Simulation summary

Ce2YRu2 (C2/c) | r²SCAN | closest Ce–Ru contact distance 2.30 Å | closest Y–Ru contact distance 3.02 Å
Cs2SnI2Cl4 (I4/mmm) | r2SCAN+rVV10 shifted to the HSE06 gap | theoretical onset–gap separation (E<sub>onset</sub> − E<sub>gap</sub>) 0.37 eV | threshold energy for direct absorption of 10 per micrometer 3.44 eV | 589 nm absorption coefficient due to k-conserving transitions 0.00 per μm | ideal PCE at 0.5 μm absorber thickness (direct transitions only) 9.9 %
La3 Pb13 Rh4 (Pm-3n) | r²SCAN | DOS at the Fermi level (SOC included) 0.39 per eV per atom
RbCaZnCl5 (C2/c) | r2SCAN+rVV10 | heat of formation -2.17 eV per atom
Mg2 Mn3 O8 (R-3m) | r2SCAN+U shifted to the HSE06 gap | refractive index extrapolated to infinite wavelength 2.27 | electronic dielectric constant 5.13 | 589 nm refractive index 2.38 | Δn(λ → ∞) 0.142 | birefringence value (Δn) at λ = 589 nm 0.158 | Abbe's number 15
Al1 Ca1 La1 (P6<sub>3</sub>/mmc) | r²SCAN (remark: metallic, and in good metals electrons carry most of the heat) | bulk-to-shear modulus ratio 1.38 | longitudinal sound velocity v<sub>L</sub> 4.54 km s⁻¹ | shear-wave speed c<sub>s</sub> 2.76 km s⁻¹ | average speed of sound 3.04 km s⁻¹ | T<sub>Debye</sub> 291 K | minimum lattice contribution to the thermal conductivity 0.58 W/(m·K)
dititanium carbide (Pbcn) | r²SCAN | volume-normalized absorption cross section of a small nanosphere in water (400–700 nm) 15 μm²/μm³ | volume-normalized absorption cross section of a small nanosphere in water (700–1350 nm) 6.6 μm²/μm³
ScMgCuAg (F-43m) | r²SCAN | closest Mg–Cu contact distance 2.83 Å | closest Sc–Ag contact distance 2.83 Å | closest Sc–Cu contact distance 2.83 Å
Ag1 Hf2 N1 Sc1 (P4/mmm) | r²SCAN | heat of formation -0.86 eV per atom
Ge1 La2 (P-62m) | r²SCAN | La 5d partial density of states at the Fermi level per eV per La atom 0.68 | La 4f partial density of states at the Fermi level per eV per La atom 0.097 | Ge 4s partial density of states at the Fermi level per eV per Ge atom 0.021 | Ge 4p partial density of states at the Fermi level per eV per Ge atom 0.32
LiHgGaCl4 (C2/m) | r2SCAN+rVV10 | mean Bader basin volume V<sub>Bader</sub> of Li 3.9 Å3 | mean Bader basin volume V<sub>Bader</sub> of Hg 41.3 Å3 | mean Bader basin volume V<sub>Bader</sub> of Ga 10.7 Å3 | mean Bader basin volume V<sub>Bader</sub> of Cl 32.7 Å3
InSiTe3 (P-31m) | r2SCAN+rVV10 | n(Te 5p) per atom summed over filled states 4.2 | centroid of the occupied Te 5p PDOS (E<sub>VBM</sub> = 0) -2.29 eV